With r2SCAN, we obtain for Si₃Ge₄ [C2/m] (under 1 GPa pressure) (remark: doubtful) an electron effective mass m* of 0.27 m_0.
With SCAN+rVV10, we obtain for SrVSbO₆ [P1̄] (P1̄ ordering, 67% unlike pairs) (remark: doubtful) an electron effective mass m* of 3.23 m_0.
With sX-LDA, we obtain for Bi₂Se₂S [R3m] an electron effective mass m* of 0.17 m_0.
Calculations on Tl₃SbBr₆ [Fm3̄m] with revTPSS yield an electron effective mass m* of 0.18 m_0.